Calculated properties

Na₂Si₂O₅ in the amorphous state, one He atom, at one cell's bottleneck, in a ring of 3 Na, 2 Si and 5 O atoms, centred 1.96 Å from the nearest atom of the undisturbed glass, closest contact He to Na 2.12 Å / rev-vdW-DF2 on r2SCAN+rVV10 geometries (remark: not checked against measurements; a learned potential made the glass) / activation energy of permeability (peak of the lowest-barrier path across the glass, gas-phase reference) 0.48 eV / diffusion barrier (highest point on the lowest-barrier path through the glass, relative to the lowest-energy site) 0.51 eV
the reaction H2O2* → OOH* + H* on Ir(111) precovered with 1.9 (EtCp) per nm², 1.61 nm² cell / RPBE//rev-vdW-DF2 (remark: any barrier to entering the layer is left out) / apparent activation energy relative to the gas-phase reactant 0.65 eV
2H-AlN, platinum-on-aluminum substitution, charge +1, spin 1, about C3v symmetry, nucleus: N with 4 Al at 1.87 to 1.90 Å, 4.79 Å from the atom with the most spin, mean of 6 alike / hybrid DFT (HSE06) / Np↑ − Np↓ in the atom's PAW sphere 0.012 electrons
beta-Ga₂O₃ in C2/m, no. 12, gold-on-gallium substitution, charge -1, spin 1/2, on the Ga site with 6 O at a mean 2.00 Å, about C1 symmetry, nucleus: Ga with 6 O at 1.94 to 2.10 Å, 3.16 Å from the atom with the most spin / PBEsol on HSE06 geometries / ⁶⁹Ga quadrupolar coupling constant CQ 13.4 MHz / spin density integrated over the atom's Voronoi cell -0.001 electrons